Computed values

Formula  Symmetry  Case  Method  Remark  Result  experimental value
Sr5Pt2Ag2Sb4Cl2  #166  -  r2SCAN, with faces that a learned potential relaxed and DFT didn't  -  E_form of a 5 nm particle from MLFF-relaxed slabs not re-relaxed in DFT -1.203 eV/atom  -
Li2Rh3Sn  #164  (11-21) surface  r2SCAN+rVV10  -  vacuum work function 3.8 eV  -
SbAsTe2S  P21/c  -  HSE06+D3  -  formation energy -0.1 eV/atom  -
Zn3BeTe4  P-43m  -  r2SCAN  -  electronic part of the relative permittivity at the r²SCAN level 7.58  -
Tl4Hf5O12  #147  -  r2SCAN+rVV10  -  bulk elastic modulus 83 GPa  -
Ba3SrGe2  #11  -  r2SCAN  -  formation energy -0.7 eV/atom  -
Cu3Sc2AlO6  C2/m  -  r2SCAN  -  shear modulus G 59 GPa; E-modulus 158 GPa  -
Pb2TeI2  #166  (0001) surface  r2SCAN+rVV10  -  IP 6.1 eV  -
Ti2V3Tc4  #164  -  r2SCAN  -  mean atomic volume 14 Å^3/atom  -
Cr2O2(TeO3)  #2  -  r2SCAN  -  net magnetization 0.0 Bohr magnetons per atom  -
LiCr4N5  #2  -  r2SCAN  -  net magnetization 0.2 Bohr magnetons per atom  -
HfTa2C3  #12  -  r2SCAN  -  mean atomic volume 12 Å^3/atom  -
Ta3Au2C2  #164  -  r2SCAN  -  bulk elastic modulus 214 GPa  -
Bi6Te2S  #164  -  r2SCAN+rVV10  -  density ρ 8.52 g cm⁻³; formation energy with respect to competing phases 7 meV/atom; E_coh per atom 2.78 eV/atom; N(E_F) 0.04 per eV per atom  -
Sb4Si3O12  #220  -  r2SCAN+rVV10  -  density ρ 4.75 g cm⁻³; formation energy with respect to competing phases 6 meV/atom; E_coh per atom 5.36 eV/atom  -
MgZnTe2  I-42d  -  r2SCAN+rVV10  -  net magnetization 0.0 Bohr magnetons per atom  -
RbTiO2  R-3m  (10-11) surface  LDA  perhaps lowered by a distortion  γ_surf 0.8 J/m^2  -
Al5As3S3  #26  -  r2SCAN+rVV10  -  shear modulus G 29 GPa; E-modulus 74 GPa  -
BaYCuTe3  #63  -  r2SCAN  -  formation energy -1.5 eV/atom  -
Cs3Ga13As10  #148  -  r2SCAN+rVV10  -  mean atomic volume 24 Å^3/atom  -
CuNiS4  #14  -  r2SCAN  -  density ρ 4.44 g cm⁻³; formation energy with respect to competing phases 7 meV/atom; E_coh per atom 3.68 eV/atom; N(E_F) 0.30 per eV per atom  -
BaRu2P2  I4/mmm  (001) surface, slab: large  the study of adsorption in BEEF-vdW (on RPBE's structures)  -  standard deviation of the hydrogen adsorption energy over the BEEF-vdW ensemble 0.07 eV; standard deviation of the sulfur adsorption energy over the BEEF-vdW ensemble 0.15 eV; spread of the difference between the H* and S* binding energies across the BEEF-vdW ensemble 0.19 eV  -
Nd23Al6Zr5N24  #164  -  r2SCAN  -  mean atomic volume 17 Å^3/atom  -
Na2USiO6  #2  -  r2SCAN  -  density ρ 4.79 g cm⁻³; E_coh per atom 5.80 eV/atom  Na2USiO6 (I41/acd): density = 4.85 g/cm³ (single crystal)